Simulation summary

Formula & Symmetry & System & Functional & Remark & Result \\
\hline
MgTi2TaO6 & R3 & +1.6% biaxial strain in the (0001) plane, other dimensions held & GGA-PBEsol & - & energy relative to the unstrained cell 7.211 meV/atom; mean in-plane stress, positive in tension 7.107 GPa \\
Pb$_4$Ga$_4$GeS$_{12}$ & P$\bar{4}$2$_1$c, #114 & +3.6% biaxial strain in the (001) plane & r²SCAN & - & energy relative to the unstrained cell 11.78 meV/atom; mean in-plane stress, positive in tension 2.018 GPa \\
Hg$_3$Zn$_5$S$_5$Se$_3$ & P3m1, #156 & +1% biaxial strain in the (0001) plane & SOGGA & - & energy relative to the unstrained cell 1.324 meV/atom; mean in-plane stress, positive in tension 1.042 GPa \\
rock-salt PbTe & - & +2.4% shear strain between [110] and [001] & GGA-PBEsol & - & energy relative to the unstrained cell 0.882 meV/atom; shear stress 0.355 GPa \\
Nb-Co-Cu compound NbCoCu$_4$ & F$\bar{4}$3m, #216 & -3% biaxial strain in the (001) plane & HSEsol & - & energy relative to the unstrained cell 25.40 meV/atom; mean in-plane stress, positive in tension -11.96 GPa \\
Ti-Co-Ir compound Ti$_8$CoIr & P2$_1$/m, #11 & +0.75% shear strain between [001] and [100] & PET-MAD-S 1.6 (machine-learned potential) & - & energy relative to the unstrained cell 0.158 meV/atom; shear stress 0.414 GPa \\
Pu$_2$O$_2$S & P$\bar{3}$m1, #164 & +2.4% uniaxial strain along [0001], other dimensions held & MACE-MPA-0 (machine-learned potential) & - & energy relative to the unstrained cell 6.162 meV/atom; uniaxial stress, positive in tension 4.714 GPa \\
In8As7Sb & R3 & +3% uniaxial strain along [11-20] & r²SCAN & - & energy relative to the unstrained cell 5.499 meV/atom; uniaxial stress, positive in tension 2.202 GPa \\
Sc-Ru-Zn compound ScRuZn$_5$ & P4/mmm, #123 & +2.4% biaxial strain in the (001) plane & MACE-MPA-0 (machine-learned potential) & doubtful: it relaxed to a cell whose proportions differ from the given one's by over 8% & energy relative to the unstrained cell 3.700 meV/atom; mean in-plane stress, positive in tension 1.475 GPa \\
Pb$_5$HgSe$_6$ (lead mercury selenide) & C2/m, #12 & +1.5% biaxial strain in the (001) plane, other dimensions held & PET-OMAD-S (machine-learned potential) & - & energy relative to the unstrained cell 4.029 meV/atom; mean in-plane stress, positive in tension 1.509 GPa \\
C$_7$H$_{13}$ClN$_2$O$_5$ & P2$_1$/c, #14 & +3.6% shear strain between [001] and [010] & rVV10 & - & energy relative to the unstrained cell 0.204 meV/atom; shear stress 0.169 GPa \\
Ca$_2$HfTiO$_6$ (calcium hafnium titanium oxide) & I4/m, #87 & +2.4% uniaxial strain along [100], other dimensions held & PBEsol+U & - & energy relative to the unstrained cell 5.611 meV/atom; uniaxial stress, positive in tension 6.077 GPa \\
Ti-Co-Pt-Al compound TiCoPtAl & Pmma, #51 & +0.75% uniaxial strain along [010] & SevenNet-0 (machine-learned potential) & - & energy relative to the unstrained cell 0.236 meV/atom; uniaxial stress, positive in tension 0.710 GPa \\
vacancy-ordered double perovskite Rb2PtCl6 & Fm-3m & (001)-plane biaxial strain: +1% & CHGNet 0.3.0 (machine-learned potential) & - & energy relative to the unstrained cell 0.332 meV/atom; mean in-plane stress, positive in tension 0.171 GPa \\
VSe (vanadium selenide) & P6$_3$/mmc, #194 & +2.4% biaxial strain in the (10-10) plane, other dimensions held & MACE-MPA-0 (machine-learned potential) & not the ground state & energy relative to the unstrained cell 9.858 meV/atom; mean in-plane stress, positive in tension 3.490 GPa \\
ZnAl2O4 spinel & Fd-3m & +0.5% uniaxial strain along [110] & rigid-ion Morse (force field) & - & energy relative to the unstrained cell 0.175 meV/atom; uniaxial stress, positive in tension 1.189 GPa \\